Simulation summary

[PBEsol on HSE06 geometries] diamond (carbon), substitutional selenium (Se_C), charge -1, spin 1/2, about Cs symmetry, nucleus: C with 4 C at 1.52 to 1.56 Å, 2.54 Å from the atom with the most spin (remark: this charge is never the stable one; probably depends on the cell's size): isotropic ¹³C hyperfine coupling a = 38.0 MHz, axial ¹³C hyperfine coupling b (A∥ = a + 2b) = 0.50 MHz, net spin on the atom (in its Voronoi cell) = 0.013 electrons
[HSE06] 4H-silicon carbide, scandium incorporated on the silicon sublattice adjacent to phosphorus incorporated on the silicon sublattice (Sc_Si–P_Si), 4H polytype, charge +1, spin 1/2, on the quasi-cubic site of Si and the quasi-cubic site of Si, about C1 symmetry, nucleus: C with 3 Si at 1.86 to 1.88 Å and 1 Sc at 2.15 Å, with the most spin: isotropic ¹³C hyperfine coupling a = 55.7 MHz, axial ¹³C hyperfine coupling b (A∥ = a + 2b) = 50.9 MHz, net spin on the atom (in its Voronoi cell) = 0.532 electrons, net s spin on the atom (in its PAW sphere) = 0.017 electrons, net p spin on the atom (in its PAW sphere) = 0.288 electrons